Calculated properties

According to r2SCAN+rVV10, In2TeS5 in P1, #1 has a calculated least direct gap with spin-orbit coupling of 2.06 eV.

At the r2SCAN+U level, pyrophanite (manganese(II) titanate) in R-3, #148 (at 600 K) shows a cubic forces at classical thermal displacements percent of harmonic of 21, a four phonon percent of heat carrying phonons scattering of 12 and a tunnelling percent of conductivity of 18.

According to r2SCAN meta-GGA, KTeF5 (potassium pentafluorotellurate(IV)) in Pbcm, #57 has an electron Frohlich coupling of 4.65, an electron polaron binding of 207 meV, an electron polaron mass of 3.3 m_e, a hole Frohlich coupling of 8.63 and a mean longitudinal polar phonon of 42 meV.

At the r2SCAN meta-GGA level, Zn3Y in Pnma, #62 shows a root mean square Fermi speed of 0.49 ×10⁶ m/s, a coupling weighted logarithmic mean phonon energy of 13 meV, a coupling weighted root mean square phonon energy of 15 meV, a lambda times mean square phonon energy of 92 meV², a phonon energy below which half of lambda lies of 13 meV and a highest phonon energy of 27 meV.

At the r2SCAN meta-GGA level, CrUSe3 in Pnma (at 300 K) shows a lattice thermal conductivity of 1.2 W/(m K), an isotopically pure lattice thermal conductivity of 1.2 W/(m K), a lattice thermal conductivity in 100 nm grains of 0.95 W/(m K), a lattice thermal diffusivity of 0.67 mm²/s, an isochoric heat capacity of 1.75 MJ/(m³ K) and a heat capacity weighted anharmonic linewidth percent of frequency of 2.5.

According to r2SCAN+U and HSE06, VMgY2O6 in P2_1/c, #14 has a strongest infrared line of 341 cm-1, a strongest infrared line's intensity of 973 km/mol, a total infrared intensity of 10347 km/mol and a highest polar longitudinal frequency of 752 cm-1.

According to r2SCAN+rVV10, GaMg2AgTe4 in I-42m, #121 (remark: without LO-TO splitting) has a top optical phonon of 264 cm-1.

At the r2SCAN meta-GGA level, SrCuSe2O6 in C2/c, #15 (at 300 K) shows a frequency below which heat is carried (50%) of 51 cm-1 and a frequency below which heat is carried (90%) of 180 cm-1.

According to r2SCAN+rVV10 and r2SCAN, InZn2AgTe4 in I-42m, #121 (remark: signs depend on the cell's orientation) has a piezoelectric stress coefficient (e14) of 0.01 C/m² and a piezoelectric stress coefficient (e36) of 0.00 C/m².

At the r2SCAN meta-GGA level, CdIn2GeN4 in I-42m (at 300 K) shows a cubic forces at classical thermal displacements percent of harmonic of 16, a four phonon percent of heat carrying phonons scattering of 5 and a tunnelling percent of conductivity of 0.00.

At the r2SCAN meta-GGA level, Cu2SrBaSe2F2 in P4mm, #99 shows a largest shear thickness coupling k2 of 0.2 %, a largest clamped film e31f of 0.15 C/m² and a largest harvesting figure of 0.21 GPa.

According to r2SCAN meta-GGA, LaCoGe in P4/nmm has a percent change of axes for 1 percent of volume (a) of 0.29 and a percent change of axes for 1 percent of volume (c) of 0.41.

At the r2SCAN meta-GGA level, CuTi2O10P2 in P2_1/c, #14 (at 300 K) shows a frequency below which heat is carried (50%) of 72 cm-1 and a frequency below which heat is carried (90%) of 271 cm-1.

According to r2SCAN meta-GGA, Zn2Ag2TeO6 in C2/m, #12 has a highest polar longitudinal frequency of 691 cm-1.

At the r2SCAN+rVV10 and r2SCAN level, Bi2GeTe4 in R-3m, #166 shows an electron Frohlich coupling of 0.353, an electron polaron binding of 4.9 meV, an electron polaron mass of 0.13 m_e, a hole Frohlich coupling of 0.421, a hole polaron binding of 5.8 meV and a hole polaron mass of 0.17 m_e.

According to r2SCAN meta-GGA, WErO4Cl in C2/m, #12 (remark: has imaginary modes; without LO-TO splitting) has a top optical phonon of 1006 cm-1.

At the r2SCAN+U and HSE06 level, VCrInF6 in P312, #149 shows a highest polar longitudinal frequency of 571 cm-1.

According to r2SCAN meta-GGA, IrRuLaBa3O9 in P6_3mc, #186 (remark: has imaginary modes; without LO-TO splitting) has a top optical phonon of 775 cm-1.

At the r2SCAN + spin-orbit coupling level, negative charge carriers (e⁻) in Rb2SrSe2O8 in R-3m, #166 shows a highest power factor over relaxation time (300 K) of 3.0 ×10¹⁰ W/(m K² s), a highest power factor over relaxation time (600 K) of 8.1 ×10¹⁰ W/(m K² s) and a highest power factor over relaxation time (900 K) of 14 ×10¹⁰ W/(m K² s).

According to r2SCAN meta-GGA, LaYO2(O2) in Cm has a mean linear thermal expansion at 300 K of 9.4 ppm/K, a mean linear thermal expansion from 300 to 1000 K of 10.5 ppm/K, a fully quasi harmonic thermal expansion at 300 K of 9.8 ppm/K, a mean Gruneisen parameter at 300 K of 1.62, a thermal pressure at 300 K of 3.9 MPa/K and a zero point swelling of 0.67 % of volume.

According to r2SCAN+rVV10, Ga2Sr3Sb4 in C2/c, #15 (at 300 K) has a median free path (heat carriers) of 23 nm, a median speed (heat carriers) of 1.8 km/s and a median lifetime (heat carriers) of 12 ps.

At the r2SCAN+rVV10 level, AgYSrTe3 in P2_1/m, #11 (at 300 K) shows a lattice thermal conductivity within one 100 nm grain (a) of 0.91 W/(m K), a lattice thermal conductivity within one 100 nm grain (b) of 1.7 W/(m K) and a lattice thermal conductivity within one 100 nm grain (c) of 0.59 W/(m K).

According to r2SCAN meta-GGA, o-trizirconium tetranitride (at 600 K) has a median free path (heat carriers) of 4.3 nm, a median speed (heat carriers) of 2.9 km/s and a median lifetime (heat carriers) of 1.6 ps.

At the HSE06 + spin-orbit coupling level, negative charge carriers (e⁻) in In2Pd2O7 pyrochlore shows a Seebeck coefficient at 300 K (doping 1e+18 per cm³) of -732 μV/K, a Seebeck coefficient at 300 K (doping 1e+19 per cm³) of -534 μV/K, a Seebeck coefficient at 300 K (doping 1e+20 per cm³) of -338 μV/K and a Seebeck coefficient at 300 K (doping 1e+21 per cm³) of -166 μV/K.